Simulation summary

TiNbS2 (P21/m); r2SCAN meta-GGA; calculated Eg 0.00 eV
Sc₂LiKTe₄ (R-3m); HSE06 hybrid DFT; calculated Eg 1.38 eV
Pb2HgO2Cl2 (C2/m); HSE06+D3; calculated Eg 3.13 eV
InMgSc (F-43m); r2SCAN meta-GGA; calculated Eg 0.25 eV